Calculations on Zr2MnIr2CuAl2 [P-4m2] with r2SCAN meta-GGA yield a volume scaling exponent of the magnetic moment of 0.85 and a B of 166 GPa.

Calculations on La2IrGa10 [I4/mmm] with r2SCAN meta-GGA yield a cell volume per atom of 19 Å3/atom.

Calculations on Cs3Cu2Br5 [Pnma] with HSE06 hybrid DFT yield a calculated direct gap E_g^dir of 3.89 eV and a calculated energy gap including spin-orbit interaction of 3.87 eV.

Calculations on ZrTi2N [Cmmm] with r2SCAN meta-GGA yield a bulk modulus B of 148 GPa.

With r2SCAN+rVV10, we obtain for C10H18N2NiO8 [P21/c] a d_NN(H–O) of 0.99 Å, a d_NN(H–C) of 1.09 Å, a d_NN(C–O) of 1.25 Å, a d_NN(N–C) of 1.33 Å and a d_NN(Ni–O) of 2.04 Å.

With r2SCAN+rVV10, we obtain for Tl2PbCeI8 [P2/m] a principal component of the electric field gradient at the thallium site of 9.91 ×10²¹ V/m², a Tl-site field-gradient asymmetry parameter of 0.24, a principal component of the electric field gradient at the lead site of -17.4 ×10²¹ V/m² and a Pb-site field-gradient asymmetry parameter of 0.20.

Calculations on LaSn [Cmcm] with r2SCAN meta-GGA (remark: metallic, and in good metals electrons carry most of the heat) yield a carrier thermal conductivity at 300 K according to the Wiedemann–Franz law of 12 W m⁻¹ K⁻¹, a ratio of bulk to shear moduli (K/G) of 1.80, a compressional wave velocity of 3.95 km/s, a shear-wave speed c_s of 2.23 km/s, an average sound velocity of 2.48 km/s, a Θ_D of 232 K and a minimum lattice contribution to the thermal conductivity of 0.46 W m⁻¹ K⁻¹.

With HSE06 hybrid DFT, we obtain for Li2Tl2NiF6 [R-3m] a calculated direct gap E_g^dir of 5.25 eV and a calculated energy gap including spin-orbit interaction of 5.05 eV.

Calculations on Sr3Ca2LaTe6 [C2/m] with r2SCAN+rVV10 yield a ħω_p of 2.28 eV, a r.m.s. Fermi speed of 5.44 ×10⁵ m/s, an electrical resistivity times electron MFP of 52.8 ×10⁻¹⁶ Ω m², a lowest plasma frequency ω_p of 1.92 eV, an ω_p,max of 2.53 eV and an electrical resistivity times electron mean free path (ρ·λ) for transport along the best axis of 45.5 ×10⁻¹⁶ Ω m².

Calculations on Mg2Rh [P-62m] with r2SCAN meta-GGA yield a ⟨V_Bader⟩(Mg) of 6.4 Å³ and a ⟨V_Bader⟩(Rh) of 37.6 Å³.

With r2SCAN meta-GGA, we obtain for Pd4Si [Fdd2] an optical reflectivity R at 450 nm of 51 %, an optical reflectivity R at 550 nm of 55 %, an optical reflectivity R at 633 nm of 58 % and an optical reflectivity R at 650 nm of 59 %.

With r2SCAN meta-GGA, we obtain for Y2MgFe [P4/mmm] a d_NN(Y–Fe) of 2.99 Å and a d_NN(Y–Mg) of 3.40 Å.

With r2SCAN meta-GGA, we obtain for YNiGaAl3 [Cmcm] a principal component of the electric field gradient at the yttrium site of 5.63 ×10²¹ V/m², an Y-site field-gradient asymmetry parameter of 0.12, a principal component of the electric field gradient at the nickel site of -2.17 ×10²¹ V/m², a Ni-site field-gradient asymmetry parameter of 0.82, a magnitude of the Ni quadrupole coupling constant of 8.51 MHz and a highest nuclear quadrupole resonance frequency of nickel of 4.70 MHz.

With r2SCAN+rVV10, we obtain for Y6BiSe5 [C2/m] a real dielectric function ε_1(633 nm) of -1.7 and an ε_2 at 633 nm of 3.1.

With r2SCAN meta-GGA, we obtain for Ba3Hf2TiO9 [P-3m1] a band gap pressure coefficient of 20.3 meV/GPa, a calculated slope of E_g versus the natural logarithm of volume of -3.52 eV, a calculated dE_g^dir/d ln V of -2.31 eV and a B of 174 GPa.

With r2SCAN+U, we obtain for BiCrSbO6 [P42nm] a bulk modulus B of 183 GPa.

Calculations on ZnSn2F6 [C2/m] with r2SCAN + spin-orbit coupling yield a VB spin splitting of 0.00 meV, an α (VB spin splitting) of 0.00 eV Å, a spin-splitting energy ΔE (CB) of 0.00 meV and a linear spin-splitting coefficient of the conduction band of 0.00 eV Å.

With r2SCAN meta-GGA, we obtain for Zr3Cu4Zn4 [C2/m] a DOS at the Fermi level of 0.66 per eV per atom.

With r2SCAN meta-GGA, we obtain for Ca3Ag3SiP2 [P-62m] a modulus of rigidity of 41.9 GPa, a Young modulus of 105 GPa, a negative ratio of transverse to axial strain of 0.26, a density of 4.92 g cm⁻³, a B of 71.6 GPa and a universal anisotropy factor A_U of 0.24.

With r2SCAN meta-GGA, we obtain for NaSeH [R3m] an E_form of -0.7 eV atom⁻¹. When NaSeH (phase not stated) is measured, the formation enthalpy is -27.8 kcal/mol (298 K).

With r2SCAN meta-GGA, we obtain for YbGa4 [I4/mmm] an optical reflectivity R at 450 nm of 60 %, an optical reflectivity R at 550 nm of 59 %, an optical reflectivity R at 633 nm of 56 % and an optical reflectivity R at 650 nm of 56 %.

With r2SCAN meta-GGA, we obtain for Zr3TiBi2 [Immm] a ⟨V_Bader⟩(Zr) of 18.9 Å³, a ⟨V_Bader⟩(Ti) of 15.0 Å³ and a ⟨V_Bader⟩(Bi) of 33.0 Å³.

Calculations on V5Mo4Mn [P4/mmm] with r2SCAN meta-GGA yield a real dielectric function ε_1(633 nm) of -0.16 and an ε_2 at 633 nm of 28.

Calculations on Mo2GeB [P63/mmc] with r2SCAN meta-GGA yield a ħω_p of 4.72 eV, a r.m.s. Fermi speed of 5.20 ×10⁵ m/s, an electrical resistivity times electron MFP of 12.1 ×10⁻¹⁶ Ω m², a lowest plasma frequency ω_p of 4.47 eV, an ω_p,max of 5.19 eV and an electrical resistivity times electron mean free path (ρ·λ) for transport along the best axis of 11.5 ×10⁻¹⁶ Ω m².